- β-Si3N4(10-10) surface with 4.5 NH2 and 4.5 NH groups per nm², Si atom (bonded to 2 H and 2 Cl, and to 2 N of the surface) of intact adsorbed SiH2Cl2, coverage 0.76 per nm²: HSE06 ΔSCF on r2SCAN+rVV10 geometries (remark: its lab check passed, but had no case like this) binding energy E_b of the silicon 2p3/2 level with respect to the vacuum level of the surface without adsorbates (calibrated to one measured line) 105.48 eV, Si 2p3/2 BE shift from the substrate signal -0.11 eV